First-principles data

## AlCu₂Pd (P4/mmm)
MACE-MPA-0 (machine-learned potential) results
remark: without LO-TO splitting
highest zone-center phonon: 267 cm-1

## LuAgSSe (C2/m)
PET-OMat-S+D3(BJ) (machine-learned potential) results
remark: without LO-TO splitting
highest zone-center phonon: 264 cm-1